DD-PBE0 on HSE06 geometries predicts that a Mg–B defect pair (Mg_Si–B_C) in 4H-SiC (4H polytype, charge -2, spin 1/2, on the quasi-cubic site of C and the quasi-cubic site of Si, about C3v symmetry, nucleus: B with 3 Si at 1.89 to 1.90 Å and 1 Mg at 2.21 Å, part of the defect and with the most spin) has a ¹¹B Fermi contact term A_iso of 34.2 MHz, a b(¹¹B) (A∥ = a + 2b) of 32.8 MHz, a boron-11 quadrupole coupling constant (QCC) of 2.37 MHz and a spin density integrated over the atom's Voronoi cell of 0.515 electrons. DD-PBE0 on HSE06 geometries predicts that a substitutional Pt impurity at the Ga site (Pt_Ga) in zinc-blende GaAs (charge -2, spin 1/2, about Cs symmetry, nucleus: Ga with 4 As at 2.42 to 2.47 Å, 3.89 Å from the atom with the most spin) (remark: the isotropic part lacks core polarization) has an isotropic hyperfine parameter a(⁶⁹Ga) of 110 MHz and a Ga-69 dipolar hyperfine constant A_dip (A∥ = A_iso + 2A_dip) of 4.08 MHz. r²SCAN+rVV10//rev-vdW-DF2 predicts that the decomposition of AlH(CH3)2* to Al(CH3)2* + H* over aluminum-terminated Al3Ti(110) with preadsorbed iodine (6.4 atoms/nm²) (A = 1.4 nm²) (remark: the same calculation in rev-vdW-DF2 missed its lab check on clean surfaces' barriers; the layer has a lower arrangement that the search missed; the barrier may be far too high, as the path may not begin at the reactant's lowest pose; counts from the reactant's rearranged layer; the top may be too high, as its layer is in a higher form than the reactant's; it binds differently on the clean surface) has a change in apparent activation energy relative to the clean surface, both measured from the gas phase of 0.40 eV. r²SCAN gives a Ta atom (bonded to 2 O at 2.01 to 2.02 Å and 4 N at 2.11 to 2.38 Å; bonded to the added O; in the electrode's outer plane) at interstitial O (1.9 Å into the amorphous HfO2 from the electrode's outer plane) in a stack of TaN(001)/a-HfO2/TaN(001) stack with 4.8 extra O atoms per nm² (remark: one small model of the interface; the stack has a lower, rebuilt form; includes a wider rearrangement of the stack) a ground-state Bader charge of Ta of 2.26 e.